Simulation summary

Q: What does SevenNet-l3i5 (machine-learned potential) give for FePd2Rh in I-4m2 (at 4 GPa)?
A: The min. optical phonon freq. at Γ (imag. as negative) is -41.91 cm⁻¹.

Task: estimate the DFT (PBEsol) result for Ca3In2O6 in I4/mmm (at 6 GPa) (remark: doubtful: two programs disagree under PBEsol).
Answer: birefringence Δn (n_e − n_o) -0.048

Task: estimate the DFT (PBEsol) result for Nb2MoAl in Ama2 (on the lattice of W2MoAl).
Answer: average DOS within approximately ±0.2 eV of the Fermi level 1.074 states/eV per atom

Task: estimate the vdW-DF3-opt1 result for iridium in I4/mmm.
Answer: average DOS within approximately ±0.2 eV of the Fermi level 1.192 states/eV per atom and mean carrier speed at the Fermi energy 6.617 10⁵ m/s

Q: What does DFT (r2SCAN) give for TiVIr2O8 in Immm?
A: The average DOS within approximately ±0.4 eV of the Fermi level is 0.404 states/eV per atom, the spin polarization around the Fermi energy is 21.97 % and the largest atomic spin magnetic moment is 0.822 Bohr magnetons.

Task: estimate the DFT (PBEsol) result for MgNi2Ga in P4/mmm.
Answer: mass density 7.018 g/cc, avg. NN distance r_NN 2.548 Å, cell length a 3.915 Å, unit-cell edge length c 3.264 Å and mean bond length between the Ni site and its 12 nearest neighbours 2.622 Å

Q: What does DD-r²SCANH+SOC give for NaVOCl4 in C2 (on the lattice of NaTaOCl4)?
A: The theoretical electronic band gap is 3.37 eV.

Task: estimate the hybrid DFT (HSE06) result for MgZnTe2 in Pmc2_1 (+2.4% biaxial strain in the (100) plane, other dimensions held).
Answer: theoretical electronic band gap 2.29 eV

Q: What does DFT (PBEsol) give for La2Ni3Ga in P-6m2?
A: The B_0 is 89 GPa.

Task: estimate the DFT-LDA result for K2AuCuTe2 in C2/m.
Answer: min. optical phonon freq. at Γ (imag. as negative) 11.97 cm⁻¹

Task: estimate the DFT (PBEsol) result for GaAl2P3 in I-4m2.
Answer: min. optical phonon freq. at Γ (imag. as negative) 106.8 cm⁻¹, average lattice thermal conductivity at 300 K 39.37 W/mK, κ_ph(300 K) perpendicular to the c axis 43.83 W/mK and Tr(κ_L)/3 at 300 K with zero isotopic mass variance 40.18 W/mK

Task: estimate the DFT (PBEsol) result for CoNi2Cu in P4/mmm (on the lattice of CoPt2Cu).
Answer: min. optical phonon freq. at Γ (imag. as negative) 97.52 cm⁻¹